Ti2Mo2AlC3 MAX phase: calculated and measured properties

Band gap. Measurements give 0 eV (metallic, no gap). Calculations give 0.00 eV with r²SCAN and 0.00 eV with PBE.

Young's modulus. Measurements give 374.15 GPa (ceramic, 99% dense). Calculations give 369 GPa with PBE.

Density. Experiment gives 6.15 g/cm³ (polycrystal, hot-pressed, 99% dense). Calculations give 6.23 g/cm³ with PBE and 6.28 g/cm³ with r²SCAN.